Simulation summary

crystal  system  theory  remark  result
gaseous SiMe(NiPr2)  name: (diisopropylamido)(methyl)silicon  ωB97M-V//ωB97X-D3(BJ)  not checked against measurements  adiabatic ionisation energy 7.26 eV
gaseous CuCl(SMe2)  name: chloro(dimethyl sulfide)copper  B2GP-PLYP-D3(BJ)//ωB97X-D3(BJ)  not checked against measurements; the double hybrid and the other functionals disagree  adiabatic ionisation energy 9.59 eV; adiabatic electron affinity (rearranged anion) 0.33 eV; vertical photodetachment energy of the anion in its rearranged form 2.32 eV
gaseous GeCl2Br2  name: dibromodichlorogermane  B2GP-PLYP-D3(BJ)//ωB97X-D3(BJ)  not checked against measurements  adiabatic ionisation energy 10.48 eV; vertical electron affinity (VEA) 0.98 eV; adiabatic electron affinity (EA_a) 2.11 eV; vertical photodetachment energy of the anion 3.43 eV
gaseous Ga(NHMe)  name: (methylamido)gallium  r2SCAN-D4//ωB97X-D3(BJ)  not checked against measurements  adiabatic ionisation energy 7.77 eV
gaseous MnMe(CO)3  name: tricarbonyl(methyl)manganese  ωB97M-V//ωB97X-D3(BJ)  not checked against measurements; far from the other functionals; a ground state's spin is unsure  adiabatic ionisation energy 6.37 eV
gaseous Cu(NH2)(acac)  name: (acetylacetonato)(amido)copper  PBE0-D3(BJ)//ωB97X-D3(BJ)  not checked against measurements; a ground state's spin is unsure  adiabatic ionisation energy 7.80 eV
gaseous AlClBr2  name: dibromochloroaluminium  r2SCAN-D4//ωB97X-D3(BJ)  -  adiabatic ionisation energy 10.33 eV
gaseous CH2Br  name: bromomethyl radical  CCSD(T)//ωB97X-D3(BJ)  -  adiabatic ionisation energy 8.56 eV
gaseous WPhF4  name: tetrafluoro(phenyl)tungsten  ωB97M-V//ωB97X-D3(BJ)  not checked against measurements  adiabatic ionisation energy 8.01 eV
gaseous MoCp2Cl  name: chlorobis(cyclopentadienyl)molybdenum  r2SCAN-D4//ωB97X-D3(BJ)  not checked against measurements; a ground state's spin is unsure  adiabatic ionisation energy 6.22 eV
gaseous RhOCl  name: chlorooxorhodium  PBE0-D3(BJ)//ωB97X-D3(BJ)  not checked against measurements; a ground state's spin is unsure  adiabatic ionisation energy 9.93 eV
gaseous CoCl2(AsH3)  name: (arsine)dichlorocobalt  PBE0-D3(BJ)//ωB97X-D3(BJ)  not checked against measurements; a ground state's spin is unsure  adiabatic ionisation energy 9.01 eV
gaseous Mo(EtCp)(CO)2  name: dicarbonyl(ethylcyclopentadienyl)molybdenum  PBE0-D3(BJ)//ωB97X-D3(BJ)  not checked against measurements; a ground state's spin is unsure  adiabatic IE with rearrangement upon ionization 6.72 eV
gaseous TiI2  name: titanium diiodide  B2GP-PLYP-D3(BJ)//ωB97X-D3(BJ)  not checked against measurements  adiabatic ionisation energy 7.74 eV
gaseous OsI  name: osmium monoiodide  ωB97M-V//ωB97X-D3(BJ)  not checked against measurements; includes a large, rough spin-orbit shift  adiabatic ionisation energy 8.24 eV; adiabatic electron affinity (EA_a) 1.78 eV
gaseous AlH2(CO)  name: carbonyldihydridoaluminium  ωB97M-V//ωB97X-D3(BJ)  not checked against measurements  adiabatic ionisation energy 6.85 eV
gaseous Zn(OiPr)  name: isopropoxozinc  ωB97M-V//ωB97X-D3(BJ)  not checked against measurements; the ion is at best metastable  adiabatic ionisation energy 8.06 eV
gaseous Rh(C2H4)(CO)  name: carbonyl(ethylene)rhodium  PBE0-D3(BJ)//ωB97X-D3(BJ)  not checked against measurements; a ground state's spin is unsure  adiabatic ionisation energy 7.30 eV
gaseous YEt2  name: diethylyttrium  ωB97M-V//ωB97X-D3(BJ)  not checked against measurements  adiabatic ionisation energy 5.06 eV
gaseous AlO2  name: aluminium dioxide  ωB97M-V//ωB97X-D3(BJ)  not checked against measurements; a ground state's spin is unsure; spin-contaminated  adiabatic IE with rearrangement upon ionization 10.12 eV
gaseous CoF(OH)  name: fluoro(hydroxo)cobalt  CCSD(T)//ωB97X-D3(BJ)  not checked against measurements  adiabatic ionisation energy 10.04 eV
gaseous TiCl3(OtBu)  name: (tert-butoxo)trichlorotitanium  r2SCAN-D4//ωB97X-D3(BJ)  not checked against measurements; the ion is at best metastable  adiabatic ionisation energy 9.69 eV
gaseous MoCp2Br  name: bromobis(cyclopentadienyl)molybdenum  PBE0-D3(BJ)//ωB97X-D3(BJ)  not checked against measurements; a ground state's spin is unsure  adiabatic ionisation energy 6.27 eV
gaseous CH3NC(CH3)CHC(CH3)NCH2  -  ωB97M-V//ωB97X-D3(BJ)  not checked against measurements  adiabatic ionisation energy 7.43 eV
gaseous TaF4(NH3)  name: amminetetrafluorotantalum  ωB97M-V//ωB97X-D3(BJ)  not checked against measurements  adiabatic ionisation energy 6.48 eV
gaseous CF3  name: trifluoromethyl radical  B2GP-PLYP-D3(BJ)//ωB97X-D3(BJ)  -  adiabatic ionisation energy 9.07 eV; adiabatic electron affinity (EA_a) 1.66 eV
gaseous Al(NMe2)3  name: tris(dimethylamido)aluminium  ωB97M-V//ωB97X-D3(BJ)  not checked against measurements  adiabatic ionisation energy 7.54 eV
gaseous MnO2  name: manganese dioxide  CCSD(T)//ωB97X-D3(BJ)  not checked against measurements; spin-contaminated; a ground state's spin is unsure  adiabatic ionisation energy 10.02 eV
gaseous B(vinyl)Cl  name: chloro(vinyl)boron  ωB97M-V//ωB97X-D3(BJ)  not checked against measurements  adiabatic ionisation energy 6.51 eV
gaseous ZnEtF  name: ethylfluorozinc  B2GP-PLYP-D3(BJ)//ωB97X-D3(BJ)  not checked against measurements  adiabatic ionisation energy 9.80 eV
gaseous Co(CO)(OH2)  name: aqua(carbonyl)cobalt  ωB97M-V//ωB97X-D3(BJ)  not checked against measurements  adiabatic ionisation energy 5.88 eV
gaseous PHMe2  name: dimethylphosphine  r2SCAN-D4//ωB97X-D3(BJ)  not checked against measurements  adiabatic ionisation energy 8.03 eV